Computed values

Task: estimate the DFT-r2SCAN result for YRu2Al10 intermetallic in #63.
Answer: single-crystal elastic constant C11 234 GPa, single-crystal elastic constant C12 60.8 GPa, single-crystal elastic constant C13 68.8 GPa, single-crystal elastic constant C22 269 GPa, single-crystal elastic constant C23 61.4 GPa and single-crystal elastic constant C33 230 GPa

Q: What does DFT-r2SCAN give for BaPd2InGe (barium palladium indium germanide) in #129?
A: The single-crystal elastic constant C11 is 108 GPa, the single-crystal elastic constant C12 is 49.8 GPa, the single-crystal elastic constant C13 is 70.2 GPa, the single-crystal elastic constant C33 is 91.6 GPa, the single-crystal elastic constant C44 is 30.1 GPa and the single-crystal elastic constant C66 is 9.6 GPa.

Q: What does DFT-r2SCAN give for Mg4CuGa5 intermetallic in #79?
A: The single-crystal elastic constant C11 is 83.6 GPa, the single-crystal elastic constant C12 is 50.9 GPa, the single-crystal elastic constant C13 is 30.8 GPa, the single-crystal elastic constant C33 is 94.5 GPa, the single-crystal elastic constant C44 is 14.6 GPa and the single-crystal elastic constant C66 is 32.1 GPa.

Task: estimate the DFT-r2SCAN result for La2Ru2Cu in Immm (remark: elastically unstable).
Answer: single-crystal elastic constant C11 117 GPa, single-crystal elastic constant C12 102 GPa, single-crystal elastic constant C13 61.5 GPa, single-crystal elastic constant C22 152 GPa, single-crystal elastic constant C23 73.9 GPa and single-crystal elastic constant C33 161 GPa

Q: What does DFT-r2SCAN give for BiAlTeO6 in #163?
A: The single-crystal elastic constant C11 is 301 GPa, the single-crystal elastic constant C12 is 122 GPa, the single-crystal elastic constant C13 is 97.7 GPa, the single-crystal elastic constant C33 is 200 GPa, the single-crystal elastic constant C44 is 79.8 GPa and the single-crystal elastic constant C15 is 28.9 GPa.

Task: estimate the DFT-r2SCAN result for MgHfNiCu intermetallic in #216.
Answer: single-crystal elastic constant C11 180 GPa, single-crystal elastic constant C12 99.1 GPa and single-crystal elastic constant C44 68.1 GPa

Q: What does DFT-r2SCAN give for VFeRu2 intermetallic in #225?
A: The single-crystal elastic constant C11 is 414 GPa, the single-crystal elastic constant C12 is 176 GPa and the single-crystal elastic constant C44 is 130 GPa.

Task: estimate the r2SCAN+rVV10 result for RbSm2CuSe4 in Cmcm.
Answer: single-crystal elastic constant C44 20.1 GPa, single-crystal elastic constant C55 26.6 GPa and single-crystal elastic constant C66 40.8 GPa

Task: estimate the r2SCAN+rVV10 result for Ba3Sb4O in #14.
Answer: single-crystal elastic constant C44 14.3 GPa, single-crystal elastic constant C55 17.2 GPa, single-crystal elastic constant C66 14.7 GPa, single-crystal elastic constant C15 1.1 GPa, single-crystal elastic constant C25 -0.6 GPa and single-crystal elastic constant C35 1.5 GPa

Task: estimate the DFT-r2SCAN result for Sr2RhSn2 intermetallic in #12.
Answer: single-crystal elastic constant C11 62.8 GPa, single-crystal elastic constant C12 33.6 GPa, single-crystal elastic constant C13 33.1 GPa, single-crystal elastic constant C22 89.4 GPa, single-crystal elastic constant C23 36.6 GPa and single-crystal elastic constant C33 84.7 GPa

Q: What does r2SCAN+U give for GaWMoO6 (gallium tungsten molybdenum oxide) in #7?
A: The single-crystal elastic constant C44 is 120 GPa, the single-crystal elastic constant C55 is 119 GPa, the single-crystal elastic constant C66 is 203 GPa, the single-crystal elastic constant C15 is -7.0 GPa, the single-crystal elastic constant C25 is 2.0 GPa and the single-crystal elastic constant C35 is -3.5 GPa.

Q: What does DFT-r2SCAN give for CaLaCo2 intermetallic in #38?
A: The single-crystal elastic constant C11 is 80.7 GPa, the single-crystal elastic constant C12 is 27.0 GPa, the single-crystal elastic constant C13 is 23.4 GPa, the single-crystal elastic constant C22 is 76.5 GPa, the single-crystal elastic constant C23 is 30.8 GPa and the single-crystal elastic constant C33 is 39.6 GPa.

Task: estimate the DFT-r2SCAN result for full-Heusler Ni2HfSn in #225.
Answer: single-crystal elastic constant C11 211 GPa, single-crystal elastic constant C12 149 GPa and single-crystal elastic constant C44 84.5 GPa

Q: What does r2SCAN+U give for Zn3MnO4 (zinc manganese oxide) in #31?
A: The single-crystal elastic constant C11 is 192 GPa, the single-crystal elastic constant C12 is 122 GPa, the single-crystal elastic constant C13 is 111 GPa, the single-crystal elastic constant C22 is 193 GPa, the single-crystal elastic constant C23 is 112 GPa and the single-crystal elastic constant C33 is 201 GPa.

Q: What does r2SCAN+rVV10 give for LaY2ScSe6 (lanthanum yttrium scandium selenide) in #146?
A: The single-crystal elastic constant C15 is 3.2 GPa.

Task: estimate the DFT-r2SCAN result for TiTa2B4 (titanium tantalum boride) in #71.
Answer: single-crystal elastic constant C44 258 GPa, single-crystal elastic constant C55 238 GPa and single-crystal elastic constant C66 271 GPa

Task: estimate the r2SCAN+U result for KMnHP3O10 in P-1.
Answer: single-crystal elastic constant C11 84.6 GPa, single-crystal elastic constant C12 0.3 GPa, single-crystal elastic constant C13 0.8 GPa, single-crystal elastic constant C22 88.0 GPa, single-crystal elastic constant C23 21.6 GPa and single-crystal elastic constant C33 45.5 GPa

Q: What does r2SCAN+rVV10 give for C14H8Mn2MoN12 in #2?
A: The single-crystal elastic constant C11 is 45.3 GPa, the single-crystal elastic constant C12 is 15.5 GPa, the single-crystal elastic constant C13 is 14.3 GPa, the single-crystal elastic constant C22 is 34.6 GPa, the single-crystal elastic constant C23 is 2.2 GPa and the single-crystal elastic constant C33 is 53.5 GPa.

Q: What does r2SCAN+rVV10 give for GeBr2F10 in #14?
A: The single-crystal elastic constant C11 is 39.0 GPa, the single-crystal elastic constant C12 is 17.1 GPa, the single-crystal elastic constant C13 is 14.3 GPa, the single-crystal elastic constant C22 is 23.3 GPa, the single-crystal elastic constant C23 is 17.3 GPa and the single-crystal elastic constant C33 is 30.8 GPa.

Q: What does r2SCAN+U give for manganese tungstate in #13?
A: The single-crystal elastic constant C46 is -15.9 GPa.

Q: What does r2SCAN+U give for Ti3O5F in P-1?
A: The single-crystal elastic constant C45 is 15.5 GPa, the single-crystal elastic constant C46 is -4.1 GPa and the single-crystal elastic constant C56 is 17.2 GPa.

Task: estimate the DFT-r2SCAN result for Ba2LaF6 in Immm.
Answer: single-crystal elastic constant C11 113 GPa, single-crystal elastic constant C12 55.5 GPa, single-crystal elastic constant C13 33.7 GPa, single-crystal elastic constant C22 96.4 GPa, single-crystal elastic constant C23 56.3 GPa and single-crystal elastic constant C33 113 GPa

Task: estimate the DFT-r2SCAN result for YCuGe (yttrium copper germanide) in #194.
Answer: single-crystal elastic constant C11 210 GPa, single-crystal elastic constant C12 59.8 GPa, single-crystal elastic constant C13 61.8 GPa, single-crystal elastic constant C33 114 GPa and single-crystal elastic constant C44 58.6 GPa

Q: What does DFT-r2SCAN give for Ca2TiO(PO4)2 in Cc?
A: The single-crystal elastic constant C44 is 55.8 GPa, the single-crystal elastic constant C55 is 58.9 GPa, the single-crystal elastic constant C66 is 18.6 GPa, the single-crystal elastic constant C15 is -20.4 GPa, the single-crystal elastic constant C25 is 9.0 GPa and the single-crystal elastic constant C35 is 15.6 GPa.